Within HISS, interstitial hydrogen close to the interface of nitridated SiO2 on the polar faces of 4H-SiC (d = 1.9 Å into a-SiO2 from interface #1, 4H-SiC(0001) (Si face)/SiO2 (nitrided), CN = 1 (to N) for q = +1, CN = 1 (to Si) for q = -1) (remark: one site in one model; a metastable level in HSE06; the same calculation in HSE06 missed its lab check) is found to have a thermodynamic transition level ε(0/-1) relative to the 4H-SiC valence band maximum of 1.01 eV.